crystal	functional	remark	thermochemical threshold energy at 0 K [eV]
the gas-phase ion-pair formation e⁻ + GaMe2(OCH2CF3) → GaMe2⁺ + OCH2CF3⁻ + e⁻	ωB97M-V//ωB97X-D3(BJ)	not checked against measurements	7.72
the gas-phase dissociative ionization e⁻ + ZrCl2(NMe2)2 → ZrCl2(NMe2) + NMe2⁺ + 2 e⁻	B2GP-PLYP-D3(BJ)//ωB97X-D3(BJ)	not checked against measurements; a ground state's spin is unsure; the ion is taken intact, though it has a lower isomer	12.73
the gas-phase ion-pair formation e⁻ + OsF2 → OsF⁺ + F⁻ + e⁻	r²SCAN-D4//ωB97X-D3(BJ)	not checked against measurements	10.94
gas-phase electron-impact dissociative ionization Pd(allyl) + e⁻ → Pd⁺ + allyl + 2e⁻	B2GP-PLYP-D3(BJ)//ωB97X-D3(BJ)	not checked against measurements	10.09